Calculated properties

Compound  Space group  Case  Method  Result
YMnAl₃  Pm-3m  -  r2SCAN  volume 18.4 Å³/atom
Ba₂CuO₃  Immm  Nb_Cu center, 1 out of 5  r2SCAN  DOS within ~0.4 eV of EF 0.157 states/eV per atom